Computed values

Compound  System  Theory  Remark  Initial-state In 1s binding-energy shift (relative to its element's mean in the defect-free film) [eV]  Initial-state In 1s binding-energy shift (relative to the same atom without the defect) [eV]
InGaZnO4 (amorphous, quench rate = 270 K/ps)  In atom (with a share of the trapped electrons; neighbours O at 2.11, 2.14 and 2.37 Å; nearest metal In at 3.08 Å; 1.81 Å from the defect) at an O vacancy (charge 0; the missing O was bonded to 2 In and 1 Ga; nearest metals In at 1.7 Å, In at 1.8 Å, Ga at 2.4 Å, Ga at 3.5 Å and In at 3.7 Å)  r2SCAN meta-GGA  not checked against measurements; a learned potential made the glass; includes a lasting rearrangement of the glass; with the core hole its sign may differ  0.49  0.34
non-crystalline In-Ga oxide of metal composition In:Ga = 3:1  In atom (bonded to 6 O; 3.92 Å from the defect) at an O vacancy holding one H (charge +1; as H on metal; the missing O was bonded to 1 In and 2 Ga; nearest metals Ga at 2.1 Å, In at 2.3 Å, Ga at 2.7 Å, Ga at 3.3 Å and In at 3.5 Å)  r2SCAN meta-GGA  not checked against measurements; a learned potential made the glass; without the cell's charged background, about 0.2 eV higher per unit of positive charge; with the core hole its sign may differ  0.34  0.14
non-crystalline In-Zn oxide of metal composition In:Zn = 1:5  In atom (bonded to 5 O; 3.80 Å from the defect) at an O vacancy holding one H (charge +1; as H on metal; the missing O was bonded to 3 In; nearest metals In at 2.1 Å, In at 2.2 Å, In at 2.9 Å, In at 3.5 Å and Zn at 3.6 Å)  r2SCAN meta-GGA  not checked against measurements; a learned potential made the glass; without the cell's charged background, about 0.2 eV higher per unit of positive charge; with the core hole its sign may differ  -0.24  -0.03
amorphous In-Ga oxide (In:Ga = 1:2)  In atom (bonded to 6 O; 2.66 Å from the defect) at interstitial H (charge -1; as a hydroxyl; nearest metals In at 2.6 Å, In at 2.7 Å, Ga at 2.9 Å, Ga at 3.0 Å and Ga at 3.2 Å)  r2SCAN meta-GGA  not checked against measurements; a learned potential made the glass; metals trap two of the electrons, and in HSE06 such forms are almost never as stable as charge +1; includes a lasting rearrangement of the glass; without the cell's charged background, about 0.2 eV higher per unit of positive charge; with the core hole its sign may differ  0.38  -0.14